* tetragonal TiGeSi2O8 (P-4m2, tetragonal), (001) surface, against: Si: r2SCAN+rVV10 ionisation energy by the slab's functional 8.60 eV, electron affinity by the slab's functional 4.37 eV
* monoclinic Cd2HgCl6 (C2/m, monoclinic), (001) surface, against: Si: r2SCAN+rVV10 ionisation energy by the slab's functional 7.98 eV, electron affinity by the slab's functional 4.91 eV